First-principles data

[r²SCAN] Pd2AgAu5 (Pbam): interband imaginary permittivity ε″ at 3 eV = 12, interband imaginary permittivity ε″ at 5 eV = 4.9
[r²SCAN+rVV10 shifted to the HSE06 gap] UCu₂K₂Se₄ (C2/m, monoclinic): refractive index n for 589 nm light polarised almost normal to the a–b plane = 2.49, index of refraction at 589 nm along a principal axis tilted 3° from a = 3.07, index of refraction for b-polarized light (589 nm) = 3.30
[r²SCAN] Sn₃GaBa₂ (Cm, monoclinic): Ba 5d PDOS at E_F (states/eV/Ba atom) = 0.48, Ga 4s PDOS at E_F (states/eV/Ga atom) = 0.065, Ga 4p PDOS at E_F (states/eV/Ga atom) = 0.40, Sn 5s PDOS at E_F (states/eV/Sn atom) = 0.023, Sn 5p PDOS at E_F (states/eV/Sn atom) = 0.32
[r²SCAN+U] NaNiSO₄F (C2/c, monoclinic): Néel point = 18 K, T_MF = 40 K, T_CW = -35 K, spin-wave bandwidth = 11 meV, spin-wave velocity v_sw (maximum) = 5.1 km/s, min. magnon speed = 1.5 km/s
[r²SCAN+U] Ta₂NiO₆ (P4₂/mnm, tetragonal): K/G = 2.20, longitudinal elastic wave velocity (v_l) = 6.33 km/s, transverse elastic wave velocity v_t = 3.37 km/s, average sound speed v_avg = 3.76 km/s, θ_D = 499 K, minimum lattice thermal conductivity = 1.4 W/m·K
[r²SCAN] Ga₃AgAs₂Se₂ (P4̄m2, tetragonal): stiffness matrix element C11 = 115 GPa, stiffness matrix element C12 = 25.3 GPa, stiffness matrix element C13 = 49.0 GPa, stiffness matrix element C33 = 96.2 GPa, stiffness matrix element C44 = 29.7 GPa, stiffness matrix element C66 = 20.0 GPa
[r²SCAN] ScAg3 (Pm-3n): theoretical energy gap = 0.00 eV
[r²SCAN] Sn₅Pt₅Ta₄ (I4̄, tetragonal): volume per atom = 21.5 Å³/atom
[r²SCAN+U] Al₂FeCa₂Si₃O₁₃ (P2₁/m, monoclinic): mean atoms-in-molecules (AIM) basin volume for Ca = 11.9 Å3, mean atoms-in-molecules (AIM) basin volume for Fe = 8.0 Å3, mean atoms-in-molecules (AIM) basin volume for Al = 3.1 Å3, mean atoms-in-molecules (AIM) basin volume for Si = 2.8 Å3, mean atoms-in-molecules (AIM) basin volume for O = 14.2 Å3
[r²SCAN] BaSbF₇ (P1̄, triclinic): effective electron mass along a direction 14° from [010] = 0.82 m_0, electron mass 23° off the [11̄1̄] direction = 0.93 m_0, electron mass 22° off the [101] direction = 1.1 m_0
[r²SCAN] Ga₅La₃GeO₁₄ (P321, trigonal): shear modulus μ = 50.6 GPa, Young's modulus = 136 GPa, Poisson's ratio ν = 0.35, crystal density = 5.93 g/cm3, bulk modulus = 146 GPa, elastic anisotropy (universal index) = 0.61
[r²SCAN] MnHgIO₆ (C2, monoclinic): ΔE_f = -0.80 eV atom⁻¹
[r²SCAN] MgCa₂O₃ (Immm, orthorhombic): stiffness matrix element C11 = 250 GPa, stiffness matrix element C12 = 66.2 GPa, stiffness matrix element C13 = 64.3 GPa, stiffness matrix element C22 = 235 GPa, stiffness matrix element C23 = 69.3 GPa, stiffness matrix element C33 = 258 GPa
[r²SCAN] Cu₃Pt₄ (C2/m, monoclinic): shortest Pt–Cu distance = 2.56 Å
[r²SCAN] BiAgPt₄ (F4̄3m, cubic): ΔE_f = -0.05 eV atom⁻¹
[r²SCAN] YBaF₅ (P2₁/m, monoclinic): electron effective mass = 0.69 m_0